First-principles data

1. Bi2Sc2BaS [P4/mmm]: r2SCAN+rVV10 Re εr at 633 nm wavelength 11, imaginary part of the dielectric constant at a wavelength of 633 nm 10